Computed values

ordered W$_{0.375}$Mo$_{0.625}$N (Cm, monoclinic), ε$_{biax}$ = +2% in the (001) plane by r2SCAN → density of states within about 0.4 eV of the Fermi level 0.332 states/eV per atom, energy relative to the unstrained cell 13.78 meV/atom, mean in-plane stress, positive in tension 10.65 GPa
ordered ZrGe$_{0.5}$Si$_{0.5}$Te$_4$ (Pmmm, orthorhombic) by PBE → density of states within about 0.4 eV of the Fermi level 0.636 states/eV per atom
ordered Na$_{0.5}$Li$_{0.5}$Sn$_2$O$_3$ (P$\bar{3}$m1, trigonal), using the NaLiTi$_4$O$_6$ cell parameters by r2SCAN (remark: doubtful) → density of states within about 0.4 eV of the Fermi level 0.267 states/eV per atom
NaC$_8$ (Fddd, orthorhombic) by RPBE (remark: doubtful) → density of states within about 0.4 eV of the Fermi level 0.179 states/eV per atom
TaMo5N6 (C2/m), +2.4% uniaxial strain along [010] by PBE → density of states within about 0.4 eV of the Fermi level 0.434 states/eV per atom
Pd$_4$Au$_3$Ag$_2$Sn$_3$ (P$\bar{3}$m1, trigonal), ε$_{biax}$ = +1.2% in the (11$\bar{2}$0) plane by rev-vdW-DF2 → density of states within about 0.4 eV of the Fermi level 0.410 states/eV per atom
TaWMo$_2$Se$_8$ (Pmm2, orthorhombic), ε$_{biax}$ = +3% in the (010) plane by GFN1-xTB (tight binding) → density of states within about 0.4 eV of the Fermi level 0.310 states/eV per atom, energy relative to the unstrained cell 17.94 meV/atom, mean in-plane stress, positive in tension 4.746 GPa
Pb$_5$Ge$_{11}$ (P3m1, trigonal), ε$_{biax}$ = +2% in the (0001) plane by r2SCAN → density of states within about 0.4 eV of the Fermi level 0.155 states/eV per atom, energy relative to the unstrained cell 6.784 meV/atom, mean in-plane stress, positive in tension 1.998 GPa
TaWS$_2$Se$_2$ (P3m1, trigonal), +2.4% uniaxial deformation along [1$\bar{1}$00] by LDA (remark: doubtful: the average over energy may be far from the value at the Fermi level itself, and can even change the other way) → density of states within about 0.4 eV of the Fermi level 0.354 states/eV per atom
Sn2GeC (Pm) by WC → density of states within about 0.4 eV of the Fermi level 0.322 states/eV per atom
CoAgAl$_2$ (P3m1, trigonal) by PBEsol → density of states within about 0.4 eV of the Fermi level 0.598 states/eV per atom, spin polarisation near the Fermi level -35.86 %, largest spin moment on one atom 1.798 μB
NbMo$_3$S$_8$ (P$\bar{6}$m2, hexagonal), +1.5% uniaxial deformation along [0001] by GFN1-xTB (tight binding) (remark: doubtful: it relaxed to a cell whose proportions differ from the given one's by over 8%) → density of states within about 0.4 eV of the Fermi level 0.227 states/eV per atom, energy relative to the unstrained cell 0.986 meV/atom, uniaxial stress, positive in tension 1.156 GPa
Sn$_2$Si$_4$C$_3$Ge$_3$ (P3m1, trigonal) by optB88-vdW → density of states within about 0.4 eV of the Fermi level 0.254 states/eV per atom
Ti$_5$TaAl$_2$C$_4$ (P3m1, trigonal) by PBEsol → density of states within about 0.4 eV of the Fermi level 0.326 states/eV per atom
ordered Zr$_{0.5}$Ti$_{0.5}$N (Cmmm, orthorhombic), ε$_{biax}$ = -1% in the (010) plane by PBEsol → density of states within about 0.4 eV of the Fermi level 0.371 states/eV per atom, energy relative to the unstrained cell 3.742 meV/atom, mean in-plane stress, positive in tension -5.575 GPa
Fe3Se4 (C2/m), no spin by PBE → density of states within about 0.4 eV of the Fermi level 0.909 states/eV per atom
Hf$_3$Ni$_2$Si$_3$ (Cmcm, orthorhombic), ε$_{biax}$ = -0.8% in the (010) plane by r2SCAN → density of states within about 0.4 eV of the Fermi level 0.434 states/eV per atom, energy relative to the unstrained cell 1.765 meV/atom, mean in-plane stress, positive in tension -2.272 GPa
VSn$_2$ (Fddd, orthorhombic) by PBE → density of states within about 0.4 eV of the Fermi level 0.684 states/eV per atom
Li$_2$SrTa$_2$S$_7$ (I4/mmm, tetragonal) by PBEsol → density of states within about 0.4 eV of the Fermi level 0.165 states/eV per atom
Ba2Fe4P3Br3 (Amm2) by PBEsol → density of states within about 0.4 eV of the Fermi level 0.654 states/eV per atom, spin polarisation near the Fermi level -28.71 %, largest spin moment on one atom 2.414 μB
As$_2$PI (P3m1, trigonal) by revTPSS → density of states within about 0.4 eV of the Fermi level 0.391 states/eV per atom
MnFe2CoNi8 (Pmm2) by PW91 → density of states within about 0.4 eV of the Fermi level 0.836 states/eV per atom, spin polarisation near the Fermi level -35.55 %, largest spin moment on one atom 3.253 μB
TiVO$_4$ (Pc, monoclinic) by LDA → density of states within about 0.4 eV of the Fermi level 0.421 states/eV per atom, spin polarisation near the Fermi level 65.93 %, largest spin moment on one atom 0.674 μB
TiTaNbC3 (Pm), +1.5% shear strain between [001] and [100] by r2SCAN → density of states within about 0.4 eV of the Fermi level 0.308 states/eV per atom, energy relative to the unstrained cell 1.857 meV/atom, shear stress 3.611 GPa
HfZr$_5$N$_6$ (C2/m, monoclinic), +4.5% [010]/[001] shear strain by PW91 → density of states within about 0.4 eV of the Fermi level 0.299 states/eV per atom
NbWO$_5$ (Pmc2$_1$, orthorhombic) by WC → density of states within about 0.4 eV of the Fermi level 0.265 states/eV per atom
CoNi$_3$Si$_8$ (Pmmm, orthorhombic) by PBE (remark: doubtful) → density of states within about 0.4 eV of the Fermi level 0.191 states/eV per atom
ZrMoN$_2$ (C2/m, monoclinic), ε$_{biax}$ = +1.6% in the (001) plane by PBEsol (remark: doubtful: the average over energy may be far from the value at the Fermi level itself, and can even change the other way) → density of states within about 0.4 eV of the Fermi level 0.389 states/eV per atom
ZrTa2C3 (C2/c) by SCAN → density of states within about 0.4 eV of the Fermi level 0.272 states/eV per atom
In$_2$Ga$_3$AuAs$_6$ (P3m1, trigonal) by LDA → density of states within about 0.4 eV of the Fermi level 0.257 states/eV per atom
ordered PtSe$_{1.25}$Te$_{0.75}$ (P3m1, trigonal), +2% uniaxial deformation along [1$\bar{1}$00] by PBE+D3(BJ) → density of states within about 0.4 eV of the Fermi level 0.328 states/eV per atom, energy relative to the unstrained cell 3.244 meV/atom, uniaxial stress, positive in tension 2.509 GPa
Al$_3$O$_4$ (Imma, orthorhombic) by r2SCAN → density of states within about 0.4 eV of the Fermi level 0.170 states/eV per atom